DFT results

DFT-r2SCAN run on zinc-blende cadmium sulfide in F-43m, No. 216 finished: lattice constant a = 5.883 Å, density = 4.712 g/cm³, mean distance to the nearest neighbour = 2.548 Å, mean distance from S to its 4 nearest neighbours = 2.548 Å [experiment: a = 5.82 Å (zincblende, synthetic), density = 4.82 g/cm³ (cubic)]
DFT (LDA) run on Hg2SiO4 in Fddd, neutral Hg vacancy, 28-atom cell (remark: doubtful: the moment doesn't fit the electron count, so bands are partly filled on this k-mesh) finished: net spin moment of the cell = 1.679 μB, largest spin moment on one atom = 0.238 μB
PBE+D3(BJ) run on Hf2ZrSe6 in P-3m1, No. 164, V_Zr (q = 0) defect, 36-atom supercell, referenced to the pure elements finished: defect formation energy = 7.12 eV
PET-MAD-S 1.6 (machine-learned potential) run on TaNbC2 in R-3m, No. 166, V_Ta (q = 0) defect, 28-atom supercell, referenced to the pure elements finished: defect formation energy = 3.92 eV
DFT-PBEsol run on Pd3In, slab cut parallel to the (100) plane, approximately 8 Å in thickness, {110}-oriented with respect to the parent tetragonal axes finished: lattice constant a = 4.085 Å, lattice constant b = 7.495 Å, mean distance to the nearest neighbour = 2.726 Å, height between the outermost atoms = 6.144 Å
DFT-PBE run on In2GaAs3 in I-4m2, (100) surface, 4.2 Å film finished: electron affinity = 3.87 eV
DFT-PBE run on FeCo2Ni2, (100) film, about 11 Å thick (on the ordered crystal's own axes), with Pt for the outermost Co finished: density of states within about 0.2 eV of the Fermi level = 1.159 states/eV per atom, spin polarisation near the Fermi level = -60.10 %, largest spin moment on one atom = 2.743 μB
DFT-PBEsol run on PbCdSTe in R3m, (11-20) surface, 4.3 Å film finished: electron affinity = 3.21 eV
DFT-r2SCAN run on BeCd2Te3 in P3m1, No. 156 finished: calculated widest gap near the Fermi level = 1.702 eV, calculated gap between filled and empty levels = 1.702 eV
DFT-PBE run on ZrO2 (zirconia) in P42/nmc, No. 137, (100) slab, t_film = 3.6 Å (remark: doubtful: it includes the strain energy of another functional's geometry) finished: surface energy = 0.98 J/m² [experiment: ZrO2 (tetragonal, P42/nmc): mean surface energy = 0.9 J/m² (nanostructure, surface enthalpy, nanocrystalline samples, area from XRD crystallite size, oxide melt solution calorimetry)]
PBE+D3(BJ) run on C15 MgCu2, V_Cu (q = 0) defect, periodic cell with 24 atoms finished: density of states within about 0.4 eV of the Fermi level = 0.363 states/eV per atom
HSE03 run on SiGe2N4 in I-42d, No. 122, Sb_Ge defect, 1/8 substitution (remark: doubtful: the moment doesn't fit the electron count, so bands are partly filled on this k-mesh) finished: calculated widest gap near the Fermi level = 1.889 eV, calculated gap between filled and empty levels = 0.000 eV, net spin moment of the cell = 0.729 μB, largest spin moment on one atom = 0.147 μB
DFT (LDA) run on Sc2CuS3Se in P-6m2, No. 187, Sb_Se defect, 1/4 substitution finished: density of states within about 0.4 eV of the Fermi level = 0.453 states/eV per atom, net spin moment of the cell = 0.000 μB, largest spin moment on one atom = 0.000 μB
DFT-PBEsol run on BaSrCa8 in P4/m, No. 83, H_i (q = 0) defect, periodic cell with 30 atoms finished: largest shift of a host atom = 0.081 Å
r²SCAN+D3(BJ) run on In2SeS in R3m, sheet, 3 layers finished: calculated band gap = 1.30 eV
DFT-PBE run on In4NP3 (11-20) surface in R3m, No. 160, t_film = 4.1 Å finished: mean distance to the nearest neighbour = 2.352 Å, distance between the film's outermost nuclei = 2.807 Å, shortest distance between two atoms = 2.081 Å